Computed values

Formula & Symmetry & Theory & Shear modulus [GPa] & E [GPa] \\
\hline
BeGe₃₅Ti₃₅V & P1, no. 1 & r2SCAN & 79 & 199 \\
tsumoite (BiTe) & - & PBEsol & 23 & 57 \\